We ran PBEsol ΔSCF on r2SCAN+rVV10 geometries on a surface Mo atom (bonded to 10 Mo, and to O and N of the adsorbate; 0.1 Å above the adsorbate-free surface's top heavy atom) beside intact adsorbed Co(CO)3(NO) on clean (110) surface of molybdenum (coverage 0.89 per nm²) (remark: its lab check passed, but had no case like this) and found that its Mo 3d5/2 core-level binding energy (CLBE, Fermi-level reference, aligned to one measured peak) is 227.92 eV and its Mo 3d5/2 BE shift from the substrate signal is 0.03 eV.